First-principles data

According to ωB97M-V/SMD//B3LYP-D4, Si-H bond oxidation by aqueous HO2⁻ (SiGe cluster model Si(GeH3)2(OH)-H) (stepwise oxidation mechanism, 3 additional explicit waters, etchant concentration 1 mol/L) (remark: this method missed its lab check; probably too high, as this functional overestimates saddles with a long O-O bond) has an electronic energy of the second transition state relative to the separated reactants (H-O forms, Si-H breaks, O-O breaks and H transfer) of -5.9 kJ/mol.
At the ωB97M-V/SMD//B3LYP-D4 level, the aqueous cleavage of the Ge-O bond of GeH3-OH by H2O2 (keeping its O-O bond) (3 additional explicit H₂O, etchant at 1 mol L⁻¹, associative reaction path) (remark: this method missed its lab check; no saddle was found, so a constrained structure stands in for it) shows an electronic energy of the second transition state relative to the separated reactants (Ge-O breaks) of -7.3 kJ/mol.
According to ωB97M-V/SMD//B3LYP-D4, the aqueous cleavage of the In-P bond of In(OH)2(H2O)-PH2 (a cluster model of InP) by water (3 further explicit waters, in pure water, hydrolysis) (remark: this method missed its lab check; no saddle was found, so a constrained structure stands in for it; includes the metal's uptake of water; the metal may hold too few waters) has an electronic energy of the second transition state relative to the separated reactants (In-P breaks) of 61.3 kJ/mol.
At the ωB97M-V/SMD//B3LYP-D4 level, OH⁻ attack on a Si(GeH3)3-GeH3 cluster representing SiGe with Si–Ge bond rupture in aqueous medium (3 additional explicit H₂O, etchant at 1 mol L⁻¹, associative reaction path) (remark: this method missed its lab check; no saddle was found, so a constrained structure stands in for it) shows an electronic energy of the second transition state relative to the separated reactants (Si-Ge breaks) of -6.6 kJ/mol.
At the ωB97M-V/SMD//B3LYP-D4 level, the aqueous oxidation of the Si-H bond of Si(OH)-H on an edge of a ten-atom cage cut from silicon and capped with H, as on a (100) face (a cluster model of silicon) by HO2⁻ (stepwise oxidation mechanism, 3 additional explicit waters, etchant concentration 1 mol/L) (remark: this method missed its lab check; probably too high, as this functional overestimates saddles with a long O-O bond) shows an electronic energy of the second transition state relative to the separated reactants (H-O forms, Si-H breaks, O-O breaks and H transfer) of -10.7 kJ/mol.
According to ωB97M-V/SMD//B3LYP-D4, the aqueous oxidation of the Ge-H bond of GeH(SiH3)(OH)-H (a cluster model of SiGe) by HO2⁻ (3 further explicit waters, etchant at 1 mol/L, multistep oxidation) (remark: this method missed its lab check; probably too high, as this functional overestimates saddles with a long O-O bond) has an electronic energy of the second transition state relative to the separated reactants (H-O forms, Ge-H breaks and O-O breaks) of 62.3 kJ/mol.
At the ωB97M-V/SMD//B3LYP-D4 level, the aqueous cleavage of the B-O bond of [B(OH)F2-OSiH3]⁻ (a cluster model of borosilicate glass) by acid hydrolysis with H3O⁺ (1 M etchant, +3 explicit H2O, dissociative route) (remark: this method missed its lab check; no saddle was found, so a constrained structure stands in for it) shows an electronic energy of the second transition state relative to the separated reactants (B-O forms) of -4.3 kJ/mol.
At the ωB97M-V/SMD//B3LYP-D4 level, Ge–Ge scission by F⁻ in aqueous media (germanium modeled as the Ge(GeH3)2F–GeH3 cluster) (3 additional explicit H₂O, etchant at 1 mol L⁻¹, associative reaction path) (remark: this method missed its lab check; the vibrations don't confirm a saddle) shows an electronic energy of the second transition state relative to the separated reactants (Ge-O forms and Ge-Ge breaks) of 52.5 kJ/mol.